- reaction Mo(CH2CHCH2)Cp(CO)2* → Mo(CH2CHCH2)(CO)2* + (Cp)* on Mo(321) precovered with 10.8 NH per nm², 1.67 nm² cell: harmonic transition-state theory on optB88-vdW//rev-vdW-DF2 (remark: the same calculation in rev-vdW-DF2 missed its lab check on clean surfaces' barriers; the path may rise further; only an estimate, as no saddle converged; may be too fast, as any rise to the separated fragments isn't counted) common logarithm of the reaction probability per surface collision from the gas phase at 300 °C, layer blocking not included -14.3
- H2O(ads) → OH(ads) + H(ads) on MeCp-covered Ru(0001) (1.9 MeCp/nm²), 1.59 nm² cell: harmonic transition-state theory on rev-vdW-DF2 (remark: this method missed its lab check on clean surfaces' barriers; any barrier to entering the layer is left out) common logarithm of the reaction probability per surface collision from the gas phase at 300 °C, layer blocking not included -2.6
- the reaction HCOOH* → HCOO* + H* on Rh(111) precovered with 1.3 hfac per nm², 1.57 nm² cell, hfac: hexafluoroacetylacetonate: harmonic transition-state theory on r²SCAN+rVV10//rev-vdW-DF2 (remark: the same calculation in rev-vdW-DF2 missed its lab check on clean surfaces' barriers; any barrier to entering the layer is left out; the slab's lower magnetic state isn't used) common logarithm of the reaction probability per surface collision from the gas phase at 300 °C, layer blocking not included 0.0
- the reaction CH3CH2OH* → CH3CHOH* + H* on Ir(111) precovered with 1.9 hfac per nm², 1.61 nm² cell, hfac: hexafluoroacetylacetonate: harmonic transition-state theory on r²SCAN+rVV10//rev-vdW-DF2 (remark: the same calculation in rev-vdW-DF2 missed its lab check on clean surfaces' barriers; the barrier may be too high, as the path starts above the reactants' lowest state; any barrier to entering the layer is left out) common logarithm of the reaction probability per surface collision from the gas phase at 300 °C, layer blocking not included -0.6